Simulation summary

When the Ca-Hf-Pt-Ga compound Ca$_{2}$HfPt$_{4}$Ga$_{3}$ (P-4m2, No. 115) is calculated with hybrid DFT (HSE06), the DOS within ~0.4 eV of E$_{F}$ is 0.410 states/eV per atom.
We ran DFT (r2SCAN) on the Ti-Cu-Ga compound Ti$_{3}$Cu$_{2}$Ga (P4/mmm, No. 123) and found that its DOS within ~0.4 eV of E$_{F}$ is 0.978 states/eV per atom.
We ran optB88-vdW on a neutral hydrogen interstitial (H$_\text{i}$) in scandium nitride (Sc$_{3}$N$_{2}$) (P-3m1, No. 164) (cell size N$_{atoms}$ = 35) and found that its DOS within ~0.4 eV of E$_{F}$ is 0.412 states/eV per atom.
We ran hybrid DFT (HSE06) on the Sc-Ti-In compound Sc$_{12}$TiIn$_{3}$ (P4/mmm, No. 123) and found that its DOS within ~0.4 eV of E$_{F}$ is 1.057 states/eV per atom.